First-principles data

Ga4GeSb2Te (No. 121), (100) surface plane, 15.1 Å thick film
functional: PBEsol
surface energy σ: 0.8 J/m²

SrCuInS3 (P21/m), (001) surface, 8.1 Å film
functional: PBEsol+U
remark: doubtful: it includes the strain energy of another functional's geometry
surface energy σ: 0.5 J/m²

Cu7Sn (No. 225)
functional: AM05
remark: doubtful
electronic density of states near the Fermi level (within about 0.4 eV): 0.298 states/eV per atom

Ti5WRu4 (No. 123), (101) surface plane, 9.0 Å thick film
functional: r2SCAN
theoretical band gap: 0.0 eV

Sc3As2Te (P63/mmc), Se substituting for Te, 1 in 8
functional: HSE06
electronic density of states near the Fermi level (within about 0.4 eV): 0.240 states/eV per atom

CsHSe (No. 160), neutral point defect H_i, 36-atom supercell, referenced to the pure elements
functional: LDA
remark: doubtful: it includes the strain energy of another functional's geometry
defect formation enthalpy ΔHf: 1.3 eV

ZrB12 (No. 225)
functional: LDA
remark: doubtful: it includes the strain energy of another functional's geometry
E_form: -0.2 eV atom⁻¹

Zr2S3 (No. 148), (11-20) surface plane, 6.1 Å thick film
functional: LDA
remark: doubtful: it includes the strain energy of another functional's geometry
surface energy σ: 0.8 J/m²